First-principles data

PBEsol run on ordered Sn0.5Si0.5O2(100) (space group #113), film 11.3 angstroms in thickness finished: ionization potential = 7.5 eV
r2SCAN+D3(BJ) run on LiBeAs (space group P4/nmm), (100) surface, 11.3 Å film finished: ionization potential = 4.4 eV
RPBE run on TiSc2SiO7(010) (space group #8), film 8.8 angstroms in thickness finished: ionization potential = 6.1 eV
PBE run on Sc2Sb2Se3Te3, 2D sheet (remark: doubtful) finished: ionization potential = 5.3 eV
PBEsol run on PtHfS4 (space group #10), 2D sheet, 1-layer-thick film finished: ionization potential = 6.0 eV
r²SCAN run on HfZrO4, (010) film, about 10 Å thick (on the ordered crystal's own axes), with Se for the outermost O finished: ionization potential = 6.8 eV
PBE+D2 run on alpha-ZrNBr, 2D sheet, 1-layer-thick film finished: ionization potential = 6.4 eV
vdW-DF-cx run on skippenite (Bi2Se2Te), 2D sheet, thickness of 3 layers finished: ionization potential = 5.7 eV